Computed values

r2SCAN with semicore states run on a-InGaZnO4 at a low density of 4.75 g/cm³, O atom (bonded to 1 In, 1 Ga and 1 Zn at 1.83 to 2.08 Å), pristine structure from quench run 4 (remark: such values missed their lab check; a learned potential made the glass) finished: ¹⁷O NMR quadrupolar coupling parameter C_Q = -4.73 MHz